Q: What does LAK on r2SCAN geometries give for a Ga atom (with a share of the trapped electrons; neighbours O at 1.86, 1.88 and 1.94 Å; nearest metal Zn at 2.53 Å; 1.56 Å from the defect) at an O vacancy (charge 0; the missing O was bonded to 1 Ga and 3 Zn; nearest metals Ga at 1.6 Å, Zn at 1.7 Å, Zn at 1.9 Å, Zn at 2.4 Å and Zn at 3.4 Å) in amorphous multicomponent oxide with In, Ga and Zn cations in a mole ratio of 2:1:3 (remark: such values missed their lab check; a learned potential made the glass)?
A: The quadrupole coupling C_Q of ⁷¹Ga is 15.7 MHz and the field-gradient asymmetry η is 0.04.

Task: estimate the LAK on r2SCAN geometries result for a Ga atom (bonded to 5 O; 3.83 Å from the defect) at interstitial H (charge +1; as a hydroxyl; nearest metals Ga at 2.2 Å, Ga at 2.4 Å, Zn at 2.5 Å, In at 3.0 Å and In at 3.0 Å) in amorphous multicomponent oxide with In, Ga and Zn cations in a mole ratio of 3:2:1 (remark: such values missed their lab check; a learned potential made the glass).
Answer: quadrupole coupling C_Q of ⁷¹Ga -10.7 MHz